{"compound": "the reaction Al(CH3)2Cl* → Al(CH3)2* + Cl* on Al-terminated θ-CuAl2(001) precovered with 6.8 I per nm²", "system": "1.46 nm² cell", "method": "rev-vdW-DF2", "remark": "this method missed its lab check on clean surfaces' barriers; the saddle has no imaginary mode on a rigid slab; the surface itself rearranges", "activation energy (E_a) relative to the adsorbed reactant state [eV]": 0.72}
{"compound": "luzonite Ga3AlAs4", "space_group": "P-43m", "system": "La_Al defect, ordered alloy", "method": "DD-RSH-CAM", "remark": "this charge state isn't settled", "nearest-neighbour distance d_NN of La (neighbour: As), charge +1 [Å]": 2.80, "La displacement from the ideal lattice site, charge state +1 [Å]": 0.71, "nearest-neighbour distance d_NN of La (neighbour: As), charge 0 [Å]": 2.78, "La displacement from the ideal lattice site, charge state 0 [Å]": 1.08}
{"compound": "amorphous multicomponent oxide with In, Ga and Zn cations in a mole ratio of 2:1:3", "system": "O atom (neighbours Ga at 1.85 Å (which has 4 O), Zn at 1.99 Å (4 O), Zn at 2.05 Å (4 O), Zn at 2.06 Å (4 O)), no defects, quench #3, broadening = 1 eV, energy calibrated to expt. ZnO peak", "method": "r2SCAN with a full core hole", "remark": "such values missed their lab check; a learned potential made the glass", "oxygen K-edge photoabsorption onset (defined by σ reaching 0.25 Mb) [eV]": 532.78, "spectral centroid E_c of the oxygen K-edge absorption in the range 528 to 548 eV [eV]": 538.36, "oxygen K-edge absorption peak energy (1st of 2 peaks) [eV]": 535.6, "O K-edge absorption peak energy (2nd of 2 peaks) [eV]": 537.5}
{"compound": "polar orthorhombic (Pca21) HfO2 with Sr on 3.12% of the cation sites, compensating vacancies on 1.56% of the O sites and uncompensated vacancies on 3.12% of the O sites", "system": "stress-free, one quasi-random Hf31SrO61 cell, single domain, axis 1 the long one and 3 along the polarization as counted from fluorite", "method": "DFT (LDA)", "remark": "not checked against measurements", "piezoelectric charge constant d33 [pm/V]": -3.6, "piezoelectric charge constant d31 [pm/V]": -0.5, "piezoelectric charge constant d32 [pm/V]": -2.1, "piezoelectric charge constant d15 [pm/V]": -1.2, "piezoelectric charge constant d24 [pm/V]": 7.0, "film piezoelectric modulus d33,f under substrate clamping, along c [pm/V]": -4.52}
{"compound": "H diffusion along the coincidence interface of Ru(0001) with two sheets of graphene", "system": "supercell with 13:16 surface unit cells, rotation angle 13.9°, in-plane strains in graphene of -1% and -1%", "method": "rev-vdW-DF2", "remark": "the same calculation in r2SCAN missed its lab check; an idealized interface", "E_a along [2-1-10], with any defect formation energy included [eV]": 1.01, "E_a along [01-10], with any defect formation energy included [eV]": 1.01, "activation energy difference relative to bulk diffusion, along the easiest direction [eV]": 0.52, "segregation-corrected activation energy difference, Q_gb + E_seg − Q_bulk (easiest direction) [eV]": 0.00}
{"compound": "α-cristobalite SiO2(101) with 4.9 single silanols per nm²", "system": "O atom (in CoHO2; bonded to O and Co; accepting an H bond from O) of the adsorbed product of the step O-Co(C5H5)* + H2O2 → O-Co(OOH)* + CpH (earlier: CoCp2 binds at O-H and loses Cp as CpH), coverage 0.61 per nm²", "method": "r2SCAN ΔSCF on r2SCAN+rVV10 geometries", "remark": "its lab check passed, but had no case like this; the product may have lower forms", "O 1s core-level binding energy (CLBE, from the surface's pre-adsorption vacuum level, aligned to one measured peak) [eV]": 537.79, "binding energy offset of the oxygen 1s photoemission peak from the substrate's own peak [eV]": -0.18, "initial-state component of the O 1s binding energy shift with respect to the substrate line [eV]": 0.59, "final-state contribution to the O 1s core-level shift relative to the substrate peak [eV]": -0.77}
{"compound": "fully OH-capped 4H-SiC(0001) surface, one OH per topmost Si", "system": "ordered monolayer of the aminosilane C16H21NSi (O-H* + R-SiMe2(NMe2) → O-SiMe2R* + HNMe2, R = biphenyl-4-yl)", "method": "BEEF-vdW on rev-vdW-DF2 geometries", "remark": "not checked against measurements; on the hexagonally stacked one of this polytype's two terraces; a small difference, which magnifies errors; at one density or more, the reference surface relaxed to a lower form", "energy change per molecule added on taking the packing density from 2.04 to 2.44 per nm² (negative if energy is released) [eV]": 2.3}
{"compound": "amorphous multicomponent oxide with In, Ga and Zn cations in a mole ratio of 1:3:6", "system": "O atom (neighbours Ga at 1.85 Å (which has 4 O), Ga at 1.86 Å (4 O), Zn at 1.95 Å (4 O); 3.64 Å from the defect) at an O vacancy holding two H (charge 0; as two H on metals; the missing O was bonded to 1 Ga and 3 Zn; nearest metals Ga at 1.6 Å, Zn at 2.1 Å, Zn at 2.2 Å, Zn at 2.7 Å and Zn at 3.4 Å)", "method": "r2SCAN ΔSCF", "remark": "not checked against measurements; a learned potential made the glass", "O 1s core-level shift (CLS) from the mean O binding energy in the pristine film [eV]": 0.37}